First-principles data

* wurtzite GaN in P63mc, B on N's site, charge +4, B relaxed off the site, like an interstitial beside a vacancy: DFT (r2SCAN) (remark: rough, as a distortion around the defect is nearly unstable) k_stretch(B–N) for the 3 nearest N neighbouring B or its starting site 13.9 eV/Å², k_stretch(B–Ga) for the 3 nearest Ga neighbouring B or its starting site 7.1 eV/Å², radial force constant for the 4th to 5th shortest B–Ga contacts (counting Ga atoms neighbouring B or its unrelaxed site) 2.9 eV/Å², B–Ga bond-stretching force constant (6th closest Ga atom among the neighbours of B and of its original site) 0.3 eV/Å², B–Ga bond-stretching force constant (7th closest Ga atom among the neighbours of B and of its original site) 0.1 eV/Å²
* vacuum-separated HfO2 (010) slab containing 2 cation planes and constructed from the non-centrosymmetric orthorhombic structure (space group Pca2_1), polar axis c, with 2 × (O replaced by 2 F) on each face per 26 Å² cell: r²SCAN+rVV10 (remark: not checked against measurements; the film left that phase as it relaxed, and what it became depends on the search) ⟨dM–F⟩ for surface μ_2-F 2.10 Å, Bader partial charge averaged over surface fluorine atoms bridging 2 cations -0.74 e, ⟨dM–O⟩ for surface μ_3-O 2.06 Å, Bader partial charge averaged over surface oxygen atoms bridging 3 cations -1.28 e
* V_Si defect in the near-interface region of SiO2-on-Si0.75Ge0.25(110) with Si0.75Ge0.25 pseudomorphically strained to Si, 4.5 Å into the Si0.75Ge0.25 from interface 2, at a site bonded to 1 Ge + 3 Si: TASK (remark: one site in one model; a broken-symmetry spin state; the same calculation in HSE06 missed its lab check) trap energy ET − EV for the 0/-1 transition, with respect to the Si0.75Ge0.25 valence band 0.30 eV
* isolated system of one neutral aluminum atom and one neutral technetium atom, lowest electronic state found, relative to the separate atoms: scalar-relativistic r²SCAN (remark: not checked against measurements) interaction energy at a separation of 0.5 Å 1079.5 eV, interaction energy at a separation of 0.6 Å 607.0 eV, interaction energy at a separation of 0.7 Å 370.3 eV, interaction energy at a separation of 0.8 Å 236.6 eV
* wurtzite GaN co-doped with Mg (16.7% of cation sites) and Si (16.7% of cation sites), stress-free, one quasi-random Ga32Mg8Si8N48 cell, single domain: DFT (LDA) (remark: not checked against measurements) e33 0.97 C m⁻², e31 -0.49 C m⁻², e15 -0.33 C m⁻², effective piezoelectric stress coefficient e31,f of a clamped film -0.76 C m⁻²
* (2,4-dimethylpentadienyl)(ethylcyclopentadienyl)ruthenium adsorbed on Si(100)-(2×1), with one OH and one H on each dimer, and every OH on the same side of the row, coverage 0.85 per nm², intact: r²SCAN+rVV10 E_def(surface) 0.15 eV, adsorbate preparation energy 0.05 eV, E_int between the deformed adsorbate and surface -1.07 eV, nonlocal dispersion component of E_ads -0.56 eV
* Cl at the Σ7 (21-30)[0001] symmetric tilt grain boundary in hcp Ru, 1.64 solute atoms per nm²: DFT (r2SCAN) (remark: this method missed its lab check) ΔE_seg of the lowest-energy segregation site vs. the most stable bulk Ru site (negative = favourable) -2.16 eV
* saturated AlN(10-10) with one Al–NH2 bond per topmost Al and one N–H bond per topmost N, band of the wag of NH2 bonded to Al and Hf (mixed with the twist of NH2 bonded to Al and Hf; one mode per cell) at the reacting site after the step N-H* + Hf(NMe2)4 → N-Hf(NMe2)3* + HNMe2, 0.9 nm² cell: DFT-PBEsol (remark: the product may have lower forms) harmonic frequency ω 801 cm^-1